DFT results

We ran GGA-PBEsol on UCuP2 in P4/nmm and found that its wavenumber of the lowest-lying optical phonon at the Brillouin zone centre (negative if imaginary) is 72.76 1/cm. When Cu$_2$GeS$_2$Te in Imm2 is calculated with SG4, the wavenumber of the lowest-lying optical phonon at the Brillouin zone centre (negative if imaginary) is 63.98 1/cm. When VCo$_5$Ga$_6$ in Immm is calculated with PET-OMat-S (machine-learned potential), the wavenumber of the lowest-lying optical phonon at the Brillouin zone centre (negative if imaginary) is 81.58 1/cm. When K$_2$Na$_2$PoS in P4/nmm is calculated with PET-MAD-S 1.6+D3(BJ) (machine-learned potential), the wavenumber of the lowest-lying optical phonon at the Brillouin zone centre (negative if imaginary) is 31.81 1/cm. We ran GGA-PBEsol on Sc3Ir2Ag3 in P-62m and found that its wavenumber of the lowest-lying optical phonon at the Brillouin zone centre (negative if imaginary) is 72.95 1/cm. We ran EAM (force field) on Ag$_5$Cu$_3$ in Amm2 and found that its wavenumber of the lowest-lying optical phonon at the Brillouin zone centre (negative if imaginary) is 72.19 1/cm. When Ta$_6$WSi in Pm$\bar{3}$ is calculated with SevenNet-0 (machine-learned potential), the wavenumber of the lowest-lying optical phonon at the Brillouin zone centre (negative if imaginary) is 80.25 1/cm. We ran PET-OMat-S (machine-learned potential) on CsRb$_2$MnO$_4$ in I$\bar{4}$ and found that its wavenumber of the lowest-lying optical phonon at the Brillouin zone centre (negative if imaginary) is 17.17 1/cm. We ran MACE-MPA-0+D3(BJ) (machine-learned potential) on CsRbSn$_2$O$_3$ in R$\bar{3}$m and found that its wavenumber of the lowest-lying optical phonon at the Brillouin zone centre (negative if imaginary) is 18.61 1/cm. When ScAuAg in P4/mmm is calculated with PET-OMAD-S (machine-learned potential), the wavenumber of the lowest-lying optical phonon at the Brillouin zone centre (negative if imaginary) is 71.04 1/cm. We ran GGA-PBEsol on BeAg₂GeO₄ in I4̄ and found that its wavenumber of the lowest-lying optical phonon at the Brillouin zone centre (negative if imaginary) is 53.53 1/cm. We ran GGA-PBEsol on Mn$_2$Fe$_3$Pt$_2$Ni$_3$ in P4/mmm (remark: not the ground state) and found that its wavenumber of the lowest-lying optical phonon at the Brillouin zone centre (negative if imaginary) is 52.04 1/cm. We ran PET-MAD-S 1.6 (machine-learned potential) on NiTl2F6 in P-3m1 and found that its wavenumber of the lowest-lying optical phonon at the Brillouin zone centre (negative if imaginary) is 50.56 1/cm. When HfVAg in P4/nmm is calculated with PET-OMAD-S (machine-learned potential), the wavenumber of the lowest-lying optical phonon at the Brillouin zone centre (negative if imaginary) is 60.06 1/cm. When CaPb$_2$S$_3$ in P$\bar{3}$m1 is calculated with WC, the wavenumber of the lowest-lying optical phonon at the Brillouin zone centre (negative if imaginary) is 52.90 1/cm. We ran GGA-PBEsol on GaAlBAs3 in Cm and found that its wavenumber of the lowest-lying optical phonon at the Brillouin zone centre (negative if imaginary) is 81.33 1/cm.